First-principles data

According to r²SCAN, CaYPd4Si2P2 (space group P4mm) (+3% uniaxial strain along [110]) has an optical reflectance for 589 nm light of 44.22 %, a real refractive index (589 nm) of 2.445, a real refractive index (193 nm) of 1.907 and an optical constant k at λ = 193 nm of 1.671.